DFT results

strontium thioaluminate in I422 by an estimate of Eu²⁺'s light (r2SCAN+U ΔSCF and a learned potential's force constants, scaled to measurement) => estimated energy of the Eu(II) 5d → 4f emission transition 2.82 eV
LaBi2 (110) surface in I4/mmm by r2SCAN+rVV10 => surface energy γ 0.74 J m-2
InP on GaInAs2 at +2% strain, cation first by VASP (PBE) (remark: positive if it keeps its carrier in the second material) => valence band offset (VBO) 0.377 eV, conduction-band offset ΔEc 0.453 eV
LaAg2 in Imma, (011) surface by DFT (PBE) => surface energy γ 0.74 J m-2